Computed values

Within DD-PBE0 on HSE06 geometries, the B-Al pair (B_C–Al_Si) in 4H-carborundum (4H polytype, charge -1, spin 1/2, on the hexagonal site of Si and the quasi-cubic site of C, about Cs symmetry, nucleus: C with 3 Si at 1.85 to 1.86 Å and 1 Al at 1.96 Å, 3.27 Å from the atom with the most spin, mean of 2 alike) is found to have an isotropic ¹³C hyperfine coupling a of 10.2 MHz, an axial ¹³C hyperfine coupling b (A∥ = a + 2b) of 4.86 MHz and a net spin on the atom (in its Voronoi cell) of 0.043 electrons.
The S-Mg pair (S_C–Mg_C) in cubic diamond (carbon) (charge -1, spin 1/2, about Cs symmetry, nucleus: C with 4 C at 1.54 to 1.55 Å, 3.07 Å from the atom with the most spin) was studied in HSE06 (remark: this charge is never the stable one; probably depends on the cell's size), where its isotropic ¹³C hyperfine coupling a equals 35.0 MHz, its axial ¹³C hyperfine coupling b (A∥ = a + 2b) equals 0.86 MHz, its net spin on the atom (in its Voronoi cell) equals 0.009 electrons, its net s spin on the atom (in its PAW sphere) equals 0.004 electrons and its net p spin on the atom (in its PAW sphere) equals 0.003 electrons.